DFT results

| formula | system | method | remark | Gibbs energy of reaction at 25 °C [kJ/mol] |
|---|---|---|---|---|
| the aqueous reaction HF + SiF3(NHSiH3) → SiF4 + SiH3(NH2) | undissociated molecules at 1 mol/L in pure water, no explicit solvent | ωB97M-V/C-PCM//B3LYP-D4 | checked against only a few measurements | -45.2 |